compound  system  functional  remark  enthalpy of reaction at 298 K [eV]
reaction Co(iPr-amd)2(g) + 6 HCHO(g) → Co(s) + 6 C2H2(g) + 4 HCN(g) + 6 CO(g) + 15 H2(g)  iPr-amd: N,N'-diisopropylacetamidinate  ωB97M(2) with measured sublimation enthalpies  the same calculation in ωB97M-V missed its lab check  21.82